Simulation summary

With PBEsol+D3(BJ), we obtain for Ca6Sn2O [Fm-3m] (remark: doubtful: it includes the strain energy of another functional's geometry) a formation energy of -1.22 eV per atom.